r2SCAN predicts that TiTaN in P4/nmm has a theoretical density of 10.62 g/cm3, an E_hull (compound itself excluded from the hull) of 58 meV atom⁻¹, a cohesion energy of 7.06 eV atom⁻¹ and a total density of states (TDOS) at E_F of 0.40 per eV per atom.
r²SCANh gives NaTaS5 in P2_1/c a formation energy per atom of -0.89 eV atom⁻¹.
Boltzmann equation in r²SCAN predicts that Al2GeTe in I-42d has a ratio of coherence conductivity κ_c to total lattice thermal conductivity κ_L at 300 K (BTE with the r2SCAN functional) of 1.00 %, an anisotropy factor κ_lat(max)/κ_lat(min) at T = 300 K from the BTE with the r2SCAN meta-GGA of 1.06, a minimum over directions of the lattice thermal conductivity κ_l at 300 K from r2SCAN Boltzmann transport of 21.46 W/mK, an average phonon linewidth-to-frequency ratio at 300 K from the Boltzmann transport equation with r2SCAN of 0.70 % and a directionally averaged lattice thermal conductivity κ_L at 300 K from the r2SCAN phonon BTE of 22.35 W/mK.
G0W0's levels and their symmetry (from r²SCAN, with HSE06's spin-orbit coupling) predicts that RhGeAs in P2_1/c (start: r²SCAN) has a G₀W₀ margin of the topological class of 0.08 eV and an E_inv (G0W0, negative for inverted bands) of 0.08 eV.